Simulation summary

We ran r²SCAN on Ca5Ga2As6 (space group Pbam) and found that its computed Kane parameter Ep for the transition across the lowest direct bandgap is 0.01 eV.
We ran r²SCAN on LiCaAs (space group Pnma) and found that its computed Kane parameter Ep for the transition across the lowest direct bandgap is 0.00 eV.
When Ga2TeS2 (space group I41md) is calculated with r²SCAN, the computed Kane parameter Ep for the transition across the lowest direct bandgap is 0.50 eV.
When Ba2In2O5 (barium indate) (space group Ima2) (gap: G0W0, wavelength: 589, thickness: 500) is calculated with r²SCAN, the computed Kane parameter Ep for the transition across the lowest direct bandgap is 0.00 eV.